[r2SCAN] Sr3P4 (strontium phosphide) [No. 43]: E_f = -1.15 eV atom⁻¹
[r2SCAN] Ra2PbMoO6 (radium lead molybdenum oxide) [No. 148]: E_f = -2.38 eV atom⁻¹
[r2SCAN] Sc2W3O12 (scandium tungsten oxide) [No. 155]: E_f = -2.77 eV atom⁻¹; vs experimental value: Sc2W3O12 (Pbcn): formation enthalpy = -4657 kJ/mol, or -2.839 eV/atom
[PBE] scheelite-type HfSiO4: E_f = -3.05 eV atom⁻¹; vs experimental value: HfSiO4 (hafnon (zircon structure), I41/amd): formation enthalpy = -3.5422 eV/atom (298 K, drop solution calorimetry)